## Ag3Pd5 [Fmmm], (110) surface plane, 6.8 Å slab
PBEsol results
surface energy: 1.43 J/m2

## AuBrCa2O2 [R-3m], (11-20) surface plane, 5.7 Å slab
MACE-MPA-0 (machine-learned potential) results
surface energy: 0.72 J/m2

## InAl3P3As [Cm], (010) surface, 9.9 Å film
PBEsol+D3(BJ) results
remark: doubtful: it includes the strain energy of another functional's geometry
surface energy: 1.12 J/m2

## Ba2BiCu2S5 [C2/m], (010) surface plane, 8.1 Å slab
PET-MAD-S 1.6 (machine-learned potential) results
surface energy: 0.52 J/m2